compound, symmetry, system, method, remark, Hall carrier concentration nH at 295 K (from the magnitude of the mean RH) [×10²² cm⁻³], Hall mobility per nm of mean free path at 295 K [cm²/(V s)]
Ru₃LaSi₂, P6/mmm, r2SCAN structure, LAK + Boltzmann transport with a constant mean free path, the same calculation in r2SCAN missed its lab check; the mean Hall coefficient's sign depends on the scattering that is assumed; so anisotropic that a polycrystal's value can lie far from the mean, 1.29, 1.32
Ni₃Te₂, P2₁/m, "r2SCAN structure, axes b < a < c", PBEsol + Boltzmann transport with a constant mean free path, the same calculation in r2SCAN missed its lab check, 8.68, 0.459
D1a Ni₄Mo, -, r2SCAN structure, r2SCAN + Boltzmann transport with a constant mean free path, this method missed its lab check, 6.57, 0.882
Sn₂Cu₂Sr, C2/m, "r2SCAN structure, axes b < c < a", LAK + Boltzmann transport with a constant mean free path, the same calculation in r2SCAN missed its lab check, 2.76, 1.44
C15 LuRh2, Fd-3m, r2SCAN structure, LAK + Boltzmann transport with a constant mean free path, the same calculation in r2SCAN missed its lab check, 4.01, 1.04
IrCaSi₃, I4mm, r2SCAN structure, PBEsol + Boltzmann transport with a constant mean free path, the same calculation in r2SCAN missed its lab check, 3.06, 1.31
AlPtZr, P-62c, r2SCAN structure, r2SCAN+SOC + Boltzmann transport with a constant mean free path, the same calculation in r2SCAN missed its lab check; so anisotropic that a polycrystal's value can lie far from the mean, 0.870, 2.03
In₂Pt₈As, P4/mmm, r2SCAN structure, LAK + Boltzmann transport with a constant mean free path, the same calculation in r2SCAN missed its lab check, 0.802, 3.65
Mo₃Se₄, R-3, r2SCAN structure, r2SCAN + Boltzmann transport with a constant mean free path, "this method missed its lab check; the bands' parts of the mean Hall coefficient nearly cancel, so unequal scattering could change even its sign", 0.472, 1.80
NbPS, Immm, "r2SCAN structure, axes a < b < c", r2SCAN+SOC + Boltzmann transport with a constant mean free path, the same calculation in r2SCAN missed its lab check; so anisotropic that a polycrystal's value can lie far from the mean, 1.32, 2.05
Cu₂Lu, Imma, "r2SCAN structure, axes a < b < c", r2SCAN+SOC + Boltzmann transport with a constant mean free path, the same calculation in r2SCAN missed its lab check, 15.6, 0.335
LuB2C2, P4/mbm, r2SCAN structure, r2SCAN + Boltzmann transport with a constant mean free path, this method missed its lab check, 2.28, 1.80
Ir₃CaSi₇, R-3c, r2SCAN structure, r2SCAN + Boltzmann transport with a constant mean free path, this method missed its lab check, 1.32, 1.51
Ta5As4, I4/m, r2SCAN structure, LAK + Boltzmann transport with a constant mean free path, the same calculation in r2SCAN missed its lab check; so anisotropic that a polycrystal's value can lie far from the mean, 0.762, 2.65
PdMg₂Sr, Cmcm, "r2SCAN structure, axes a < c < b", HSE06 + Boltzmann transport with a constant mean free path, the same calculation in r2SCAN missed its lab check; so anisotropic that a polycrystal's value can lie far from the mean, 3.54, 1.13
Cd₃Y, Fm-3m, r2SCAN structure, PBEsol + Boltzmann transport with a constant mean free path, the same calculation in r2SCAN missed its lab check, 1.42, 2.88